Computed values

| crystal | space group | system | theory | cell volume per atom [Å³ per atom] |
|---|---|---|---|---|
| PbGe2SnTe5 | P3m1 | +3% biaxial strain in the (0001) plane | rev-vdW-DF2 | 30.8 |